First-principles data

formula  symmetry  system  theory  result  measured
chalcopyrite AgGaTe2  -  +0.5% uniaxial strain parallel to [110]  hybrid DFT (HSE06)  theoretical smallest direct gap 1.182 eV; hole mass (harmonic mean over directions) 0.211 m_e; energy relative to the unstrained cell 0.110 meV/atom; uniaxial stress, positive in tension 0.253 GPa  unstrained AgGaTe2 (chalcopyrite, I-42d): band gap = 1.32 eV (direct)
trigonal Ba3SSe2  P-3m1  biaxially strained by +1% in the (11-20) plane  hybrid DFT (HSE06)  theoretical smallest direct gap 3.099 eV; energy relative to the unstrained cell 1.542 meV/atom; mean in-plane stress, positive in tension 0.736 GPa  -
cubic Cs2LiScCl6  Fm-3m  -  hybrid DFT (HSE06)  theoretical smallest direct gap 5.398 eV  -
rhombohedral Al8PAs5Sb2  R3m  under biaxial strain of +1% in the (11-20) plane, other dimensions fixed  hybrid DFT (HSE06)  theoretical smallest direct gap 1.379 eV; energy relative to the unstrained cell 2.356 meV/atom; mean in-plane stress, positive in tension 1.676 GPa  -
sellaite (MgF2)  -  biaxially strained by -3% in the (001) plane  GW (G0W0 from PBE)  theoretical smallest direct gap 11.74 eV  unstrained MgF2 (P42/mnm): band gap = 12.0 eV
orthorhombic SiBr3At  Pmn2_1  -  r2SCAN+D3(BJ)  theoretical smallest direct gap 3.387 eV  -
rhombohedral Pt3PdS8  R-3m  -  HSE06+D3(BJ)  theoretical smallest direct gap 1.250 eV  -
monoclinic ZrPt2S6  C2/m  uniaxially strained by -1.5% along [010], zero transverse strain  CAM-B3LYP  theoretical smallest direct gap 4.742 eV  -
Li7NbO6  R3  +2% biaxial strain in the (11-20) plane  HSE06@PBE  theoretical smallest direct gap 5.967 eV  -
monoclinic S  C2/c  biaxially strained by +0.75% in the (100) plane  TPSSh  theoretical smallest direct gap 3.157 eV  -
orthorhombic HgMgSe2  Cmc2_1  same cell size and shape as CdMgSe2  DFT (r2SCAN)  theoretical smallest direct gap 0.916 eV  -
cubic SiCl4  I-43m  under 0.5 GPa pressure  QSGW  theoretical smallest direct gap 10.62 eV  -
rhombohedral Ga4Y3N7  R3m  -  HSEsol  theoretical smallest direct gap 1.866 eV; hole mass (harmonic mean over directions) 0.581 m_e  -
CsSe3  P-1  -  SCAN+rVV10  theoretical smallest direct gap 1.260 eV  -
SnGeS3  -  ultrathin sheet, under an in-plane biaxial strain of +1%  HSE06@PBE  theoretical smallest direct gap 2.851 eV  -
ZnPb4Se4Te  I4mm  -  hybrid DFT (HSE06)  theoretical smallest direct gap 1.035 eV  -